First-principles data

HSE12s predicts that rhombohedral SrIrGe2 (space group R-3m) has a lowest Γ-point phonon frequency excluding acoustic modes (imaginary reported as negative) of -40.88 cm^-1.